Crystal & Space group & Case & Functional & Remark & Result \\
\hline
La₆MnZnN₂ & I4/mmm & -1.2% (110) biaxial strain & DFT-HSE06 & doubtful & energy difference ΔE with respect to the unstrained lattice 2.086 meV per atom; half-trace of the in-plane stress tensor (compression negative) -1.124 GPa \\
ordered Ta₀.₅Nb₀.₅W₀.₅Mo₀.₅ & I4/mmm & -1.5% (001) biaxial strain & r2SCAN+SOC & - & DOS within ~0.2 eV of EF 0.603 states/eV per atom; energy difference ΔE with respect to the unstrained lattice 9.836 meV per atom; half-trace of the in-plane stress tensor (compression negative) -6.394 GPa \\
CaNiCu₄ & P-6m2 & - & DFT-PBEsol & - & cell volume per atom 14.1 Å3/atom \\
nickel tungsten oxide & P-1 & - & DFT-HSE06 & not the ground state & lowest optical phonon frequency at Γ (imaginary shown as negative) 95.67 1/cm \\
ordered Co₂Ge₀.₅Si₀.₅ & P4/mmm & - & DFT-HSE06 & - & DOS within ~0.2 eV of EF 0.521 states/eV per atom; spin polarisation near the Fermi level -26.44 %; largest local spin magnetic moment μ_spin 1.536 μ_B \\
CdPb₂I₆ & C2/m & - & rVV10 & - & ΔEf -0.95 eV atom⁻¹ \\
YHfNO2 & I212121 & - & DFT-HSE06 & - & me* 0.54 m_0 \\
BaSr₄N₂Te₂ & C2/m & - & DFT-HSE06 & - & ΔEf -1.07 eV atom⁻¹ \\